DFT results

PBEsol gives In migration by the vacancy mechanism in fluorite-type CoSi2 in Fm-3m (path: the lowest for long-range travel, on Co's site, paired with a vacancy of Co) (remark: not checked against measurements) a lowest principal value of the saddle's elastic dipole less the ground state's orientation average (positive if it expands the crystal) of 1.8 eV, a middle principal value of the saddle's elastic dipole less the ground state's orientation average (positive if it expands the crystal) of 6.0 eV and a highest principal value of the saddle's elastic dipole less the ground state's orientation average (positive if it expands the crystal) of 11.0 eV. RPBE predicts that Al migration by the vacancy mechanism in Al in Fm-3m (path: a nearest-neighbour hop) (remark: the same calculation in PBEsol missed its lab check) has a lowest principal value of the saddle's elastic dipole less the ground state's orientation average (positive if it expands the crystal) of 0.1 eV, a middle principal value of the saddle's elastic dipole less the ground state's orientation average (positive if it expands the crystal) of 0.5 eV and a highest principal value of the saddle's elastic dipole less the ground state's orientation average (positive if it expands the crystal) of 4.3 eV. r2SCAN gives O diffusing interstitially in cubic TaC (path: the lowest for long-range travel) (remark: not checked against measurements) a lowest principal value of the saddle's elastic dipole less the ground state's orientation average (positive if it expands the crystal) of -2.7 eV, a middle principal value of the saddle's elastic dipole less the ground state's orientation average (positive if it expands the crystal) of -0.6 eV and a highest principal value of the saddle's elastic dipole less the ground state's orientation average (positive if it expands the crystal) of -0.6 eV. HSE06 gives H migration by the interstitial mechanism in HfZrO4 in Pc (an ordered alloy, path: the lowest for long-range travel within one plane, charge +1) (remark: a rival form or path lies close; not checked against measurements) a lowest principal value of the saddle's elastic dipole less the ground state's orientation average (positive if it expands the crystal) of -4.7 eV, a middle principal value of the saddle's elastic dipole less the ground state's orientation average (positive if it expands the crystal) of -0.5 eV and a highest principal value of the saddle's elastic dipole less the ground state's orientation average (positive if it expands the crystal) of 8.0 eV. r2SCAN predicts that As migration by the vacancy mechanism in beta-Si3N4 in P63/m (path: the lowest for long-range travel along one line, on N's site, paired with a vacancy of N, charge +1) (remark: not checked against measurements) has a lowest principal value of the saddle's elastic dipole less the ground state's orientation average (positive if it expands the crystal) of -7.5 eV, a middle principal value of the saddle's elastic dipole less the ground state's orientation average (positive if it expands the crystal) of 5.2 eV and a highest principal value of the saddle's elastic dipole less the ground state's orientation average (positive if it expands the crystal) of 13.5 eV. PBEsol predicts that C diffusing interstitially in cubic Y₂O₃ (path: the lowest for long-range travel, charge +4) (remark: a rival form or path lies close; not checked against measurements) has a lowest principal value of the saddle's elastic dipole less the ground state's orientation average (positive if it expands the crystal) of -10.3 eV, a middle principal value of the saddle's elastic dipole less the ground state's orientation average (positive if it expands the crystal) of 0.2 eV and a highest principal value of the saddle's elastic dipole less the ground state's orientation average (positive if it expands the crystal) of 1.1 eV. RPBE gives diffusion of the Cu_Ta-V_Ta complex in bcc Ta (path: the lowest for long-range travel) (remark: the same calculation in PBEsol missed its lab check) a lowest principal value of the saddle's elastic dipole less the ground state's orientation average (positive if it expands the crystal) of 2.5 eV, a middle principal value of the saddle's elastic dipole less the ground state's orientation average (positive if it expands the crystal) of 2.5 eV and a highest principal value of the saddle's elastic dipole less the ground state's orientation average (positive if it expands the crystal) of 3.1 eV. r2SCAN predicts that Pt diffusing interstitially in 2H-AlN (path: the lowest for long-range travel within one plane, charge 0) (remark: not checked against measurements) has a lowest principal value of the saddle's elastic dipole less the ground state's orientation average (positive if it expands the crystal) of -1.4 eV, a middle principal value of the saddle's elastic dipole less the ground state's orientation average (positive if it expands the crystal) of 1.9 eV and a highest principal value of the saddle's elastic dipole less the ground state's orientation average (positive if it expands the crystal) of 10.2 eV. r2SCAN gives diffusion of the Cl_O-V_O complex in monoclinic ZrO₂ (path: the lowest for long-range travel within one plane, charge +1) (remark: a rival form or path lies close; not checked against measurements) a lowest principal value of the saddle's elastic dipole less the ground state's orientation average (positive if it expands the crystal) of -12.1 eV, a middle principal value of the saddle's elastic dipole less the ground state's orientation average (positive if it expands the crystal) of 3.4 eV and a highest principal value of the saddle's elastic dipole less the ground state's orientation average (positive if it expands the crystal) of 14.7 eV. HSE06 gives P diffusing interstitially in beta-Ga₂O₃ (path: the lowest for long-range travel along one line, charge +3) (remark: not checked against measurements) a lowest principal value of the saddle's elastic dipole less the ground state's orientation average (positive if it expands the crystal) of -16.9 eV, a middle principal value of the saddle's elastic dipole less the ground state's orientation average (positive if it expands the crystal) of -12.0 eV and a highest principal value of the saddle's elastic dipole less the ground state's orientation average (positive if it expands the crystal) of -0.4 eV. r2SCAN predicts that N diffusing interstitially in cubic Rh in Fm3̄m (path: the lowest for long-range travel) (remark: the same calculation in PBEsol missed its lab check) has a lowest principal value of the saddle's elastic dipole less the ground state's orientation average (positive if it expands the crystal) of -4.0 eV, a middle principal value of the saddle's elastic dipole less the ground state's orientation average (positive if it expands the crystal) of 9.2 eV and a highest principal value of the saddle's elastic dipole less the ground state's orientation average (positive if it expands the crystal) of 9.2 eV. RPBE predicts that diffusion of the Cu_Ag-V_Ag complex in face-centered cubic Ag (path: the lowest for long-range travel) (remark: a rival form or path lies close; the same calculation in PBEsol missed its lab check) has a lowest principal value of the saddle's elastic dipole less the ground state's orientation average (positive if it expands the crystal) of 0.0 eV, a middle principal value of the saddle's elastic dipole less the ground state's orientation average (positive if it expands the crystal) of 1.4 eV and a highest principal value of the saddle's elastic dipole less the ground state's orientation average (positive if it expands the crystal) of 4.1 eV. PBEsol gives Ni diffusing interstitially in CuAu-I ordered In₀.₅Ga₀.₅As in P4̄m2 (an ordered alloy, path: the lowest for long-range travel, charge 0) (remark: a rival form or path lies close; not checked against measurements) a lowest principal value of the saddle's elastic dipole less the ground state's orientation average (positive if it expands the crystal) of -1.7 eV, a middle principal value of the saddle's elastic dipole less the ground state's orientation average (positive if it expands the crystal) of -1.3 eV and a highest principal value of the saddle's elastic dipole less the ground state's orientation average (positive if it expands the crystal) of 0.9 eV. RPBE predicts that diffusion of the Sn_Co-V_Co complex in hcp Co (path: the lowest for long-range travel) (remark: a rival form or path lies close; this method missed its lab check) has a lowest principal value of the saddle's elastic dipole less the ground state's orientation average (positive if it expands the crystal) of -0.6 eV, a middle principal value of the saddle's elastic dipole less the ground state's orientation average (positive if it expands the crystal) of 1.1 eV and a highest principal value of the saddle's elastic dipole less the ground state's orientation average (positive if it expands the crystal) of 7.8 eV. HSE06 predicts that As diffusing interstitially in wurtzite BeO in P6₃mc (path: the lowest for long-range travel, charge -1) (remark: a rival form or path lies close; not checked against measurements) has a lowest principal value of the saddle's elastic dipole less the ground state's orientation average (positive if it expands the crystal) of -11.0 eV, a middle principal value of the saddle's elastic dipole less the ground state's orientation average (positive if it expands the crystal) of 0.4 eV and a highest principal value of the saddle's elastic dipole less the ground state's orientation average (positive if it expands the crystal) of 15.2 eV. HSE06 predicts that Zn diffusing interstitially in 3C-SiC in F4̄3m (path: the lowest for long-range travel, charge +2) (remark: not checked against measurements) has a lowest principal value of the saddle's elastic dipole less the ground state's orientation average (positive if it expands the crystal) of -7.6 eV, a middle principal value of the saddle's elastic dipole less the ground state's orientation average (positive if it expands the crystal) of 6.2 eV and a highest principal value of the saddle's elastic dipole less the ground state's orientation average (positive if it expands the crystal) of 6.2 eV.